RbKH2F4 (I422), at 2 GPa by r²SCAN+D3(BJ)-ATM => static permittivity 5.7
K3Cs3BrCl2I3 (Cm) by DFT-PBEsol => static permittivity 5.9
Li3BaSr2P3 (R32) by DFT-PBEsol (remark: doubtful) => static permittivity 22.7
LiNbO3-type ZnSnO3 (R3c) by DFT (r2SCAN) => static permittivity 15.8